RPBE//rev-vdW-DF2 predicts that the H-transfer step from adsorbed CH<sub>2</sub>CHCCH to the Cu(111) surface, CH<sub>2</sub>CHCCH* → CHCHCCH* + H* has an activation barrier from the adsorbed reactant of 1.58 eV and an energy of the transition state relative to the gas-phase reactant of 1.16 eV.